Calculated properties

With rVV10, we obtain for TiZrTaSe6 (titanium zirconium tantalum selenide) in P3m1 a formation enthalpy of -1.0 eV/atom.